{"formula": "(001) orthorhombic platinum silicide surface", "sg": "Pnma, #62", "case": "outer planes as cut: Pt/Pt/Si/Si at depths of 0.0/0.7/1.3/2.3 Å, axes: 5.7 × 3.6 × 6.0 Å", "xc": "optB88-vdW//rev-vdW-DF2", "remark": "not checked against measurements", "vacuum work function [eV]": 5.21, "lab value": "PtSi (Pnma): work function 5.4 eV (approximate mid-value of reported values)"}
{"formula": "gas-phase dissociative ionization e⁻ + TiCl(NMe2)2 → Ti(NMe2)2⁺ + Cl + 2 e⁻", "xc": "ωB97M-V//ωB97X-D3(BJ)", "remark": "not checked against measurements", "thermochemical threshold at 0 K [eV]": 10.85}
{"formula": "thermal ALD of MoSi2 on Si-terminated tetragonal MoSi2(112) from MoBr4, then SiH4, then H2", "case": "doses: 10 Pa for 2 s then 100 Pa for 10 s then 100 Pa for 10 s, with 5 s purges", "xc": "a mean-field microkinetic model on r²SCAN+rVV10//rev-vdW-DF2 (worse than guessing on published processes)", "remark": "this model missed its lab check; growth from the precursor alone may be false; some by-products' volatility is assumed; saturation is unsure, as dense layers rebuild the surface; a dose's limit may be the assumed depth at some temperatures", "ALD window start temperature (temperature scan 50 to 400 °C) [°C]": 325}
{"formula": "cleavage of the IrO₂Br–Br bond in gas-phase IrO₂Br₂", "xc": "PBE0-D3(BJ)//ωB97X-D3(BJ)", "remark": "not checked against measurements", "BDE(0 K) [eV]": 1.10}
{"formula": "amorphous In-Ga-Zn-O (In:Ga:Zn = 1:4:1)", "case": "O atom (bonded to 3 Ga; 3.38 Å from the defect) at an O vacancy (charge 0; the missing O was bonded to 1 In and 2 Ga; nearest metals Ga at 1.6 Å, Ga at 1.7 Å, In at 2.0 Å, Ga at 3.0 Å and Ga at 3.3 Å)", "xc": "r²SCAN", "remark": "such values missed their lab check; a learned potential made the glass", "¹⁷O quadrupole coupling constant (C_Q) [MHz]": 6.33, "quadrupolar asymmetry": 0.17}
{"formula": "N on O's site in amorphous In-Zn oxide (In:Zn = 1:5)", "case": "at an O site originally bonded to Zn at 1.93 Å, Zn at 1.99 Å, Zn at 2.04 Å, Zn at 2.07 Å", "xc": "HSE", "remark": "a learned potential made the glass; not checked against measurements, and a related check on crystals missed; one site in one model", "ΔE_rxn of O vacancy filling (½N₂ reference, charge 0 → -1, E_F = E_C, negative when favored) [eV]": 0.93, "ΔE_rxn of O vacancy filling (½N₂ reference, charge +2 → -1, E_F = E_C, negative when favored) [eV]": 1.80}
{"formula": "the reaction Ta((CH3)3CN)(N(CH3)2)(NH3)* → Ta((CH3)3CN)(NH3)* + N(CH3)2* on N-terminated ε-TaN(10-11)", "xc": "RPBE//rev-vdW-DF2", "remark": "this method puts whole depositions too far uphill", "reaction energy with each species adsorbed separately [eV]": 0.05}
{"formula": "amorphous HfO2", "case": "reaction Hf-O + HBr → Hf-Br + H-O of one molecule with one Hf-O bond, at one 1.92 Å bond picked for a low transition state, with the attacked Hf bonded to 7 O, and the leaving O to 2 Hf at an angle of 113° to the bond", "xc": "r²SCAN+rVV10", "remark": "this method missed its lab check on reaction energies; a learned potential made the glass; other bonds change too; the search is unsure in glasses with a metal; the molecule falls apart with no barrier; the attacked bond doesn't fully break", "reaction energy ΔE referenced to the isolated molecule and the bare glass, negative if favorable [eV]": -0.22}
{"formula": "an isolated pair of neutral Tc and Cd atoms", "case": "lowest electronic state found, relative to the separate atoms", "xc": "scalar-relativistic ωB97M-V", "remark": "not checked against measurements", "interaction energy at a separation of 0.8 Å [eV]": 577.6, "interaction energy at a separation of 0.9 Å [eV]": 348.7, "interaction energy at a separation of 1 Å [eV]": 219.1, "interaction energy at a separation of 1.1 Å [eV]": 142.1, "interaction energy at a separation of 1.2 Å [eV]": 94.27, "interaction energy at a separation of 1.3 Å [eV]": 63.29}
{"formula": "loss of F⁻ from TiF₂(OH)₂ on gas-phase electron attachment to leave neutral TiF(OH)₂", "xc": "PBE0-D3(BJ)//ωB97X-D3(BJ)", "remark": "not checked against measurements", "thermochemical threshold at 0 K [eV]": 2.42}
{"formula": "gaseous Co(CO)(NO)(PH3)", "case": "name: carbonyl(nitrosyl)(phosphine)cobalt", "xc": "r²SCAN-D4//ωB97X-D3(BJ)", "remark": "not checked against measurements", "IP_ad [eV]": 7.26, "vertical electron affinity [eV]": 0.98, "adiabatic EA [eV]": 1.39}
{"formula": "gas-phase reaction Cu(hfac)(SMe2) → Cu(hfac) + Me2S", "case": "hfac: hexafluoroacetylacetonato", "xc": "a collision-limit estimate on r²SCAN-D4//PBE0-D3(BJ)", "remark": "not checked against measurements", "upper-limit estimate of log10(k_∞ / s⁻¹) at T = 200 °C": -0.7, "upper-limit estimate of log10(k_∞ / s⁻¹) at T = 300 °C": 2.5, "upper-limit estimate of log10(k_∞ / s⁻¹) at T = 400 °C": 4.8}
{"formula": "a 5-atom Mo cluster on bare tetragonal W2N(001), of the β-Mo2N type", "xc": "GGA-PBEsol", "remark": "the surface is metastable, as it has a lower form; the same calculation in r2SCAN+rVV10 missed its lab check; reactions weren't searched for, so a lower one may exist", "energy of the surface-bond-breaking configuration relative to the lowest-energy intact configuration [eV]": -2.19}
{"formula": "bare Ru(0001)", "case": "Al atom (bonded to 3 N, and to 3 Ru of the surface) of intact adsorbed Al(NMe2)3, coverage 0.99 per nm²", "xc": "r²SCAN ΔSCF on r²SCAN+rVV10 geometries", "remark": "its lab check passed, but had no case like this; its calibration, in a metal, may not carry over", "binding energy E_b of the aluminum 2p3/2 level with respect to the Fermi energy after calibration to one experimental line [eV]": 73.37}
{"formula": "hydrogenated silicon nitride glass (SiN:H, H atomic fraction 20%) represented by Si₄₄N₆₂H₂₆", "case": "reaction Si-H + HBr → Si-Br + H2 of one molecule with one Si-H bond, at one 1.48 Å bond picked as typical, with the attacked Si bonded to 1 H and 3 N, and the leaving H to 1 Si, with the molecule beside it, before it reacts", "xc": "r²SCAN+rVV10", "remark": "the glass is a bond-switching model", "distance between the attacked Si and the leaving H [Å]": 1.48, "internuclear distance r between the attacked silicon and the bromine of the attacking molecule [Å]": 4.22, "distance d(Br–H) between the molecule's Br and the H being transferred [Å]": 1.44, "H···H separation (leaving atom to transferred atom) [Å]": 2.23}
{"formula": "thermal ALD of TiAl on Al-terminated γ-TiAl(110) from Ti(CH3)Cl3, then Al(CH3)2Cl, then H2", "case": "doses: 10 Pa for 2 s then 100 Pa for 10 s then 100 Pa for 10 s, with 5 s purges", "xc": "a mean-field microkinetic model on optB88-vdW//rev-vdW-DF2 (worse than guessing on published processes)", "remark": "this model missed its lab check; growth from the precursor alone may be false; the model has no sink for the precursor's carbon, so any that stays limits growth; saturation is unsure, as dense layers rebuild the surface; no growth of TiAl, with solid TiC favoured; that may be false, as this functional puts deposition too far uphill; not yet steady", "net Al GPC at 100 °C [atoms/nm²]": 0.00, "net Ti GPC at 100 °C [atoms/nm²]": 0.00}